With DFT-HSE06, we obtain for the Ge4 Se2 Sn1 Te3 (11-20) surface (R3m) (6.2 Å film) (remark: doubtful: the cell's symmetry or starting geometry may have kept it from a lower structure) an electron affinity of 4.1 eV.